{"compound": "Si–H bond of the cluster Si(NH₂)₃–H (hydrogen-rich nitride/polysilazane model) oxidized by aqueous H₂O₂", "system": "microsolvated by 3 additional H2O, c(etchant) = 1 mol/L, oxidation in multiple steps", "method": "LC-ωPBE-D3(BJ)/SMD//B3LYP-D4", "remark": "this method missed its lab check; the change with temperature is unreliable; probably overstates the barrier, as another protonated group would leave first", "log10(k_Eyring/s⁻¹) per bond at 80 °C with 1 mol/L etchant": 0.9}
{"compound": "the aqueous cleavage of the Ti-O bond of Ti(OH)2F-OTi(OH)3 (a cluster model of TiO2) by water", "system": "3 further explicit waters, in pure water, hydrolysis", "method": "LC-ωPBE-D3(BJ)/SMD//B3LYP-D4", "remark": "this method missed its lab check; the change with temperature is unreliable; the metal has fewer neighbors than in many solids, so may react far more easily than its film; the metal may hold too few waters; ωB97M-V's barriers on metals are below measured ones; forms with a further bridge, which can be much lower, were left out", "log10(k_Eyring/s⁻¹) per bond at 80 °C in pure water": 7.4, "log10(k_Eyring/s⁻¹) per bond at 160 °C in pure water": 6.5}
{"compound": "F⁻-assisted H₂O₂ oxidation of the Si–H bond in Si(SiH₃)(OH)₂-H in water (Si cluster model)", "system": "3 additional explicit water molecules, 1 M preassociated etchant, stepwise oxidation", "method": "PBE0-D3(BJ)/SMD//B3LYP-D4", "remark": "this method missed its lab check; the change with temperature is unreliable", "log₁₀(k_TST/s⁻¹) per bond (80 °C, [preassociated etchant] = 1 M)": -0.7}
{"compound": "F⁻-induced rupture of the Si–Si bond in the model silicon cluster Si(SiH₃)₃-SiH₃ in water with NH₄⁺ present", "system": "direct mechanism with no adduct intermediate, 3 additional explicit waters, preformed etchant complex at 1 mol/L", "method": "LC-ωPBE-D3(BJ)/SMD//B3LYP-D4", "remark": "this method missed its lab check; the change with temperature is unreliable", "log₁₀(k_TST/s⁻¹) per bond (80 °C, [preassociated etchant] = 1 M)": -11.5}
{"compound": "aqueous cleavage of the Ge-O bond in Ge(GeH₃)₃-OGeH₃ (cluster model of germanium's native oxide) by HF", "system": "3 additional explicit water molecules, 1 M etchant, associative mechanism", "method": "r2SCAN-D4/SMD//B3LYP-D4", "remark": "this method missed its lab check; the change with temperature is unreliable; rough, as its top isn't a saddle", "log10(k_Eyring/s⁻¹) per bond at 80 °C with 1 mol/L etchant": 0.1}
{"compound": "Si-Cl bond cleavage in Si(SiH₃)₃-Cl (cluster model of halogen-etched Si) by aqueous HF₂⁻", "system": "6 additional explicit water molecules, 1 M etchant, associative mechanism", "method": "PBE0-D3(BJ)/SMD//B3LYP-D4", "remark": "this method missed its lab check; the change with temperature is unreliable; rough, as its top isn't a saddle", "log10(k_Eyring/s⁻¹) per bond at 80 °C with 1 mol/L etchant": 4.8}
{"compound": "oxidation of the In–P bond in In(OH)₂(H₂O)-PH₂ (a cluster model of InP) by aqueous H₂O₂ in the presence of H₃O⁺", "system": "3 additional explicit water molecules, 1 M preassociated etchant, stepwise oxidation", "method": "LC-ωPBE-D3(BJ)/SMD//B3LYP-D4", "remark": "this method missed its lab check; the change with temperature is unreliable; the metal has fewer neighbors than in many solids, so may react far more easily than its film; the metal may hold too few waters; ωB97M-V's barriers on metals are below measured ones", "log₁₀(k_TST/s⁻¹) per bond (80 °C, [preassociated etchant] = 1 M)": -5.6}
{"compound": "NH₃-assisted hydrolysis of the W–O bond in the WO₃ cluster model WO₂(OH)-OWO₂OH in aqueous solution", "system": "with 3 extra water molecules treated explicitly, 1 mol L⁻¹ etchant, via hydrolysis", "method": "PBE0-D3(BJ)/SMD//B3LYP-D4", "remark": "this method missed its lab check; the change with temperature is unreliable; the vibrations don't confirm a saddle; the metal has fewer neighbors than in many solids, so may react far more easily than its film; the metal may hold too few waters; ωB97M-V's barriers on metals are below measured ones; forms with a further bridge, which can be much lower, were left out", "log10(k_Eyring/s⁻¹) per bond at 80 °C with 1 mol/L etchant": 5.4}
{"compound": "aqueous Al(OH)₂(H₂O)-AsH₂ + HBr reaction (Al–As cleavage, AlAs cluster model)", "system": "direct mechanism with no adduct intermediate, 3 additional explicit waters, preformed etchant complex at 1 mol/L", "method": "r2SCAN-D4/SMD//B3LYP-D4", "remark": "this method missed its lab check; the change with temperature is unreliable; the metal has fewer neighbors than in many solids, so may react far more easily than its film; the metal may hold too few waters; ωB97M-V's barriers on metals are below measured ones", "log₁₀(k_TST/s⁻¹) per bond (80 °C, [preassociated etchant] = 1 M)": 6.7}
{"compound": "Ge–Ge bond oxidation in GeH₂(GeH₃)-GeH₃ (a germanium cluster model) by HOCl in aqueous solution", "system": "3 additional explicit water molecules, 1 M etchant, single-step oxidation", "method": "r2SCAN-D4/SMD//B3LYP-D4", "remark": "this method missed its lab check; B3LYP-D4 and ωB97M-V disagree, so the saddle may be misplaced; only the oxidant's O transfer was searched, and its Cl transfer may be much faster; ωB97M-V's barriers for Ge and SiGe are far above those from measured etch rates", "log10(k_Eyring/s⁻¹) per bond at 25 °C with 1 mol/L etchant": -2.6}
{"compound": "Ge–Si oxidation by H₂O₂(aq) in SiGe modeled as the Ge(SiH₃)(OH)₂-SiH₃ cluster", "system": "1 extra explicit H2O, etchant concentration 1 mol/L, multi-step oxidative route", "method": "r2SCAN-D4/SMD//B3LYP-D4", "remark": "this method missed its lab check; the change with temperature is unreliable; ωB97M-V's barriers for Ge and SiGe are far above those from measured etch rates", "log10(k_Eyring/s⁻¹) per bond at 80 °C with 1 mol/L etchant": -0.4}
{"compound": "Hf(OH)₃-NHHf(OH)₃ + HF/H₃O⁺ reaction (aq, Hf–N cleavage, cluster model of oxidized Hf nitride surface)", "system": "microsolvated by 3 additional H2O, c(preassociated etchant) = 1 mol/L, entering ligand first adds to the metal center", "method": "LC-ωPBE-D3(BJ)/SMD//B3LYP-D4", "remark": "this method missed its lab check; the change with temperature is unreliable; the metal has fewer neighbors than in many solids, so may react far more easily than its film; the metal may hold too few waters; ωB97M-V's barriers on metals are below measured ones; forms with a further bridge, which can be much lower, were left out", "log₁₀(k_TST/s⁻¹) per bond (80 °C, [preassociated etchant] = 1 M)": 3.4}